{"compound": "Zr₆GeSb₂", "space_group": "P6̄2m, hexagonal", "system": "P6̄2m atomic arrangement with 42% mixed pairs", "method": "r²SCAN-L", "remark": "doubtful: it includes the strain energy of another functional's geometry", "total energy with respect to the P6̄2m configuration with 50% unlike-atom pairs [meV per atom]": 76.81}